DFT results

When Sr2Ge (Pnma) is calculated with DFT-PBEsol (remark: without LO-TO splitting), the highest-frequency Γ mode without LO–TO splitting is 152 1/cm.
When CaCd₂Sb₂ (P3̄m1, No. 164) is calculated with DFT-PBEsol (remark: without LO-TO splitting), the highest-frequency Γ mode without LO–TO splitting is 165 1/cm.